Simulation summary

compound & symmetry & system & method & remark & result \\
\hline
YLuSc2O6 & R3, rhombohedral & neutral native yttrium interstitial (Y_i), 40-atom supercell, referenced to the pure elements & HSE06 & doubtful: it includes the strain energy of another functional's geometry & energy of formation 5.97 eV \\
Hf7TiCo4Au4 & Cm & - & PBEsol & - & volume per atom 17.0 Å3/atom \\
LaPtPd4 & Cmmm & - & r2SCAN & - & ΘD (elastic) 276.9 K \\
(100)-oriented ordered In0.75Ga0.25P surface & I-42m, tetragonal & 5.8 Å thick film & PBEsol & - & ionization potential 5.21 eV \\
(001)-oriented SrMg3Cu surface & P21/m, monoclinic & 13.7 Å thick film & HSE06 & - & N(E) within ~0.2 eV of EF 0.568 states/eV per atom \\
(001)-oriented Co2Cu2Al surface & I4/mmm, tetragonal & 21.3 Å thick film & BEEF-vdW & - & E_vac − EF 4.69 eV \\
SrRh2Zn & R-3m & - & PBEsol & - & elastic stiffness c13 16.02 GPa; elastic stiffness c33 116.1 GPa; elastic stiffness c44 9.39 GPa; Poisson's ratio (Voigt–Reuss–Hill average) 0.324 \\
(100)-oriented ZrPd2Au surface & I4/mmm, tetragonal & 4.0 Å thick film & r2SCAN & - & mean nearest-neighbour distance 2.752 angstrom; film thickness (nucleus to nucleus) 2.482 angstrom; minimum interatomic distance 2.730 angstrom \\
Nb2Mn3Al & P63/mmc, hexagonal & - & MS1 & doubtful: it includes the strain energy of another functional's geometry & formation enthalpy -0.14 eV atom⁻¹ \\
MgMnSn4 & Fmmm, orthorhombic & neutral manganese vacancy defect (VMn), 24 atoms per supercell & PBEsol+DMFT & - & maximum dynamically screened moment of a d shell in the paramagnetic state 2.773 μ_B; maximum equal-time d-shell moment 3.153 μ_B \\
(010)-oriented Hf2ZrTiN2 surface & Amm2, orthorhombic & 11.2 Å thick film & r2SCAN & - & N(E) within ~0.2 eV of EF 0.720 states/eV per atom \\
Hf2S3 & R-3 & (11-20) surface, 9.1 Å film & HSE06 & - & calculated electronic band gap 0.00 eV \\